Calculated properties

Q: What does DD-r²SCANH with spin-orbit coupling give for MgAl2Ge2O8 (Cmce)?
A: The Eg^dir − Eg (DD-r2SCANH) is 0.08 eV.

Q: What does DD-r²SCANH with spin-orbit coupling give for KAuTe2 (P4/mbm)?
A: The Eg^dir − Eg (DD-r2SCANH) is 0.31 eV.

Task: estimate the DD-r²SCANH with spin-orbit coupling result for LaSBr (lanthanum sulfide bromide) (P2_1/c).
Answer: Eg^dir − Eg (DD-r2SCANH) 0.05 eV

Q: What does DD-r²SCANH with spin-orbit coupling give for Cs2InCl4 (C2/m)?
A: The Eg^dir − Eg (DD-r2SCANH) is 0.45 eV.

Task: estimate the DD-r²SCANH with spin-orbit coupling result for double perovskite La2MgZrO6.
Answer: Eg^dir − Eg (DD-r2SCANH) 0.00 eV

Task: estimate the DD-r²SCANH with spin-orbit coupling result for CsNaBe2Cl6 (P1).
Answer: Eg^dir − Eg (DD-r2SCANH) 0.00 eV

Q: What does DD-r²SCANH with spin-orbit coupling give for NaInBr2 (R-3m)?
A: The Eg^dir − Eg (DD-r2SCANH) is 0.51 eV.

Task: estimate the DD-r²SCANH with spin-orbit coupling result for MoO3 (molybdic oxide) (R3c).
Answer: Eg^dir − Eg (DD-r2SCANH) 0.08 eV

Q: What does DD-r²SCANH with spin-orbit coupling give for Ti2Ru3Sb2 (R3m)?
A: The Eg^dir − Eg (DD-r2SCANH) is 0.39 eV.

Task: estimate the DD-r²SCANH with spin-orbit coupling result for Cs2Pb2O3 (R-3m).
Answer: Eg^dir − Eg (DD-r2SCANH) 0.00 eV

Q: What does DD-r²SCANH with spin-orbit coupling give for LuPaO4 (I41/amd)?
A: The Eg^dir − Eg (DD-r2SCANH) is 0.21 eV.

Q: What does DD-r²SCANH with spin-orbit coupling give for LiYI4 (P2/m)?
A: The Eg^dir − Eg (DD-r2SCANH) is 0.00 eV.

Q: What does DD-r²SCANH with spin-orbit coupling give for Tl2O (thallous oxide) (P6_3/mmc)?
A: The Eg^dir − Eg (DD-r2SCANH) is 0.45 eV.

Q: What does DD-r²SCANH with spin-orbit coupling give for Rb2RhInH6 (Fm-3m)?
A: The Eg^dir − Eg (DD-r2SCANH) is 0.00 eV.

Task: estimate the DD-r²SCANH with spin-orbit coupling result for TlAg3S2 (C2/m).
Answer: Eg^dir − Eg (DD-r2SCANH) 0.01 eV

Q: What does DD-r²SCANH with spin-orbit coupling give for LiNbO3-type ZnTiO3 (R3c)?
A: The Eg^dir − Eg (DD-r2SCANH) is 0.08 eV.